According to PET-OMAD-S (machine-learned potential), a neutral Te self-interstitial in PtSeTe [P-3m1, no. 164] (relative to the pure elements, supercell of 24 atoms) (remark: doubtful: it includes the strain energy of another functional's geometry) has a defect formation energy of 2.3 eV.
According to r2SCAN, a neutral F interstitial defect in W2V2S5Se3 [P3m1, no. 156] (relative to the pure elements, supercell of 36 atoms) (remark: doubtful: it includes the strain energy of another functional's geometry) has a defect formation energy of -1.5 eV.
At the MACE-MPA-0 (machine-learned potential) level, a neutral Ge-on-Nb antisite (6-fold site) in Nb3Ge2 [P4/mbm] (30-atom cell, Ge-rich) (remark: doubtful) shows a defect formation energy of 1.7 eV.
According to r2SCAN+rVV10, a neutral Ir-on-Te antisite defect in IrAsTe [P2_13, no. 198] (relative to the pure elements, supercell of 48 atoms) (remark: doubtful: it includes the strain energy of another functional's geometry) has a defect formation energy of 3.5 eV.